First-principles data

Compound, System, Functional, Remark, Result
polar orthorhombic (Pca21) HfO2 with B on 12.5% of the cation sites and compensating vacancies on 3.12% of the O sites, "unstressed, one Hf28B4O62 special quasi-random structure, single-domain, long axis labelled 1, positive 3 along the polarization relative to the fluorite parent phase", PBEsol, not checked against measurements, e33 -0.86 C m⁻²; e31 -1.24 C m⁻²; e32 -0.76 C m⁻²; e15 -0.27 C m⁻²; e24 0.27 C m⁻²
wurtzite AlN with Li on 8.33% of the cation sites and Ti on 16.7% of the cation sites, "stress-free, one quasi-random Al36Ti8Li4N48 cell, single domain", PBEsol, not checked against measurements, "e33 2.11 C m⁻²; e31 -0.57 C m⁻²; e15 -0.24 C m⁻²; e31,f piezoelectric coefficient of a substrate-clamped film -1.62 C m⁻²"
"orthorhombic ZrO2 (Pca21, No. 29) with 12.5% of its cations replaced by Y, one (001) cation plane being filled before the adjacent one is started, and 3.12% of its O sites left vacant to balance the charge", "zero external stress, Zr28Y4O62 periodic cell, one domain, index 1 for the long axis and 3 for the polar axis, pointing along P relative to fluorite", PBEsol, not checked against measurements; the polar phase is strongly distorted; functionals disagree widely, e33 0.64 C m⁻²
wz-ZnO with a cation-site Be concentration of 8.33%, "(0001) film, +2% epitaxial strain, one Zn44Be4O48 SQS supercell, single-domain state", LDA, not checked against measurements, "e33 1.57 C m⁻²; e31 -0.51 C m⁻²; e15 -0.44 C m⁻²; e31,f piezoelectric coefficient of a substrate-clamped film -1.36 C m⁻²"
wz-Al0.83Sc0.17N with a cation-site Gd concentration of 4.17%, "fully relaxed, single Al38Sc8Gd2N48 SQS, single domain", LDA, not checked against measurements, "e33 2.11 C m⁻²; e31 -0.73 C m⁻²; e15 -0.35 C m⁻²; e31,f piezoelectric coefficient of a substrate-clamped film -1.79 C m⁻²"
polar orthorhombic (Pca21) HfO2 with uncompensated vacancies on 4.69% of the O sites, "stress-free, Hf32O61 cell, single domain, axis 1 the long one and 3 along the polarization as counted from fluorite", r²SCAN, not checked against measurements, e33 -1.60 C m⁻²; e31 -1.53 C m⁻²; e32 -1.39 C m⁻²; e15 -0.20 C m⁻²; e24 0.66 C m⁻²
polar orthorhombic (Pca21) ZrO2 with Ba on 6.25% of the cation sites and W on 6.25% of the cation sites, "unstressed, one Zr28Ba2W2O64 special quasi-random structure, single-domain, long axis labelled 1, positive 3 along the polarization relative to the fluorite parent phase", r2SCAN+rVV10, not checked against measurements; functionals disagree widely, e33 -3.57 C m⁻²
polar orthorhombic (Pca21) Hf0.5Zr0.5O2 with Sr on 6.25% of the cation sites and compensating vacancies on 3.12% of the O sites, "(111) film at 0% biaxial strain, one quasi-random Hf15Zr15Sr2O62 cell, single domain, axis 1 the long one and 3 along the polarization as counted from fluorite", LDA, not checked against measurements, e33 -1.58 C m⁻²; e31 -0.80 C m⁻²; e32 -1.72 C m⁻²; e15 -0.14 C m⁻²; e24 0.60 C m⁻²
"Zn and Mo co-doped wurtzite GaN (12.5% and 4.17% of cation sites, respectively)", "fully relaxed, single Ga40Zn6Mo2N48 SQS, single domain", HSE06, not checked against measurements, "e33 0.70 C m⁻²; e31 -0.36 C m⁻²; e15 -0.22 C m⁻²; e31,f piezoelectric coefficient of a substrate-clamped film -0.56 C m⁻²"
"Li and Nb co-doped wurtzite GaN (8.33% and 8.33% of cation sites, respectively)", "fully relaxed, single Ga40Li4Nb4N48 SQS, single domain", LDA, not checked against measurements, "e33 0.92 C m⁻²; e31 -0.51 C m⁻²; e15 -0.25 C m⁻²; e31,f piezoelectric coefficient of a substrate-clamped film -0.82 C m⁻²"
wurtzite ZnO with Mg on 50% of the cation sites, "(0001) film at -1% biaxial strain, one quasi-random Zn24Mg24O48 cell, single domain", LDA, not checked against measurements, "e33 1.38 C m⁻²; e31 -0.71 C m⁻²; e15 -0.53 C m⁻²; e31,f piezoelectric coefficient of a substrate-clamped film -1.44 C m⁻²"
polar orthorhombic (Pca21) HfO2 with Si on 3.12% of the cation sites and Sn on 3.12% of the cation sites, "unstressed, one Hf30SiSnO64 special quasi-random structure, single-domain, long axis labelled 1, positive 3 along the polarization relative to the fluorite parent phase", PBEsol, not checked against measurements, e33 -1.66 C m⁻²; e31 -2.35 C m⁻²; e32 -1.64 C m⁻²; e15 -0.45 C m⁻²; e24 0.75 C m⁻²
wz-Al0.83Sc0.17N with a cation-site Ga concentration of 8.33%, "fully relaxed, single Al36Sc8Ga4N48 SQS, single domain", PBEsol, not checked against measurements, "e33 1.94 C m⁻²; e31 -0.69 C m⁻²; e15 -0.31 C m⁻²; e31,f piezoelectric coefficient of a substrate-clamped film -1.57 C m⁻²"
polar orthorhombic (Pca21) ZrO2 with Mn on 3.12% of the cation sites and compensating vacancies on 1.56% of the O sites, "stress-free, one quasi-random Zr31MnO63 cell, single domain, axis 1 the long one and 3 along the polarization as counted from fluorite", HSE06, not checked against measurements, e33 -1.21 C m⁻²; e31 -1.80 C m⁻²; e32 -1.72 C m⁻²; e15 -0.29 C m⁻²; e24 0.61 C m⁻²
polar orthorhombic (Pca21) ZrO2 with Sr on 3.12% of the cation sites and compensating vacancies on 1.56% of the O sites, "(111) film at -1% biaxial strain, one quasi-random Zr31SrO63 cell, single domain, axis 1 the long one and 3 along the polarization as counted from fluorite", r²SCAN, not checked against measurements, e33 -1.61 C m⁻²; e31 -1.52 C m⁻²; e32 -2.01 C m⁻²; e15 -0.24 C m⁻²; e24 0.67 C m⁻²
wz-ZnO with a cation-site Be concentration of 25%, "(0001) film, -1% epitaxial strain, one Zn36Be12O48 SQS supercell, single-domain state", r²SCAN, not checked against measurements, "e33 0.65 C m⁻²; e31 -0.69 C m⁻²; e15 -0.47 C m⁻²; e31,f piezoelectric coefficient of a substrate-clamped film -0.98 C m⁻²"
scandium-doped wurtzite AlN (33.3% of cation sites) with dopants only in alternate basal planes, "fully relaxed Al32Sc16N48 supercell, single-domain", LDA, -, "e33 2.21 C m⁻²; e31 -0.68 C m⁻²; e15 -0.31 C m⁻²; e31,f piezoelectric coefficient of a substrate-clamped film -2.08 C m⁻²"
polar orthorhombic (Pca21) Hf0.5Zr0.5O2 with La on 6.25% of the cation sites and compensating vacancies on 1.56% of the O sites, "unstressed, one Hf15Zr15La2O63 special quasi-random structure, single-domain, long axis labelled 1, positive 3 along the polarization relative to the fluorite parent phase", r2SCAN+rVV10, not checked against measurements, e33 -1.54 C m⁻²; e31 -1.60 C m⁻²; e32 -1.73 C m⁻²; e15 -0.29 C m⁻²; e24 0.63 C m⁻²
wurtzite AlN with Zn on 8.33% of the cation sites and Hf on 8.33% of the cation sites, "stress-free, one quasi-random Al40Zn4Hf4N48 cell, single domain", r²SCAN, not checked against measurements, "e33 1.69 C m⁻²; e31 -0.64 C m⁻²; e15 -0.29 C m⁻²; e31,f piezoelectric coefficient of a substrate-clamped film -1.23 C m⁻²"
wurtzite Al0.75Sc0.25N with Mg on 8.33% of the cation sites and Hf on 8.33% of the cation sites, "stress-free, one quasi-random Al28Sc12Hf4Mg4N48 cell, single domain", HSE06, not checked against measurements, "e33 2.75 C m⁻²; e31 -0.74 C m⁻²; e15 -0.24 C m⁻²; e31,f piezoelectric coefficient of a substrate-clamped film -2.69 C m⁻²"
polar orthorhombic (Pca21) ZrO2 with Ba on 3.12% of the cation sites and compensating vacancies on 1.56% of the O sites, "(001)-oriented film, ε = +1% (biaxial), one Zr31BaO63 special quasirandom structure, monodomain, x1 along the long cell axis, x3 along P referenced to fluorite", r2SCAN+rVV10, not checked against measurements, e33 -1.89 C m⁻²; e31 -2.23 C m⁻²; e32 -2.17 C m⁻²; e15 -0.40 C m⁻²; e24 0.57 C m⁻²
wurtzite AlN with compensating vacancies on 4.17% of the cation sites and compensating vacancies on 4.17% of the N sites, "stress-free, Al46N46 cell, single domain", LDA, -, "e33 1.62 C m⁻²; e31 -0.58 C m⁻²; e15 -0.28 C m⁻²; e31,f piezoelectric coefficient of a substrate-clamped film -1.14 C m⁻²"
Hf0.5Zr0.5O2 (Pca2₁) doped with Sn at 18.8% of the cation sublattice, "unstressed, one Hf13Zr13Sn6O64 special quasi-random structure, single-domain, long axis labelled 1, positive 3 along the polarization relative to the fluorite parent phase", HSE06, not checked against measurements, e33 -2.79 C m⁻²; e31 -4.81 C m⁻²; e32 -2.44 C m⁻²; e15 -0.80 C m⁻²; e24 0.24 C m⁻²
"Nb/N co-substituted polar orthorhombic Hf0.5Zr0.5O2, Nb at 6.25% of the cation sublattice and N at 3.12% of the anion sublattice", "unstressed, one Hf15Zr15Nb2O62N2 special quasi-random structure, single-domain, long axis labelled 1, positive 3 along the polarization relative to the fluorite parent phase", PBEsol, not checked against measurements, e33 -1.43 C m⁻²; e31 -1.87 C m⁻²; e32 -1.77 C m⁻²; e15 -0.33 C m⁻²; e24 0.82 C m⁻²